Computed values

ordered In0.5Ga0.5Sb (space group P3m1) by LDA -> lowest optical phonon frequency at Γ (imaginary shown as negative) 31.64 cm^-1